compound	symmetry	system	theory	result
MnCo2CuN	P2/m	Ni substituting for Cu, 1 in 6	r2SCAN+rVV10	mean density of states in a window of roughly ±0.4 eV centred on E_F 0.558 states/eV per atom; spin polarization ratio near the Fermi energy -54.66 %; total spin magnetic moment of the cell 40.4 μ_B; highest spin moment of any atom 3.242 μ_B
Sc2Cr2CSi2	C2/m, No. 12	(010) slab, 8.6 Å thick layer	DFT (PBEsol)	mean density of states in a window of roughly ±0.2 eV centred on E_F 0.676 states/eV per atom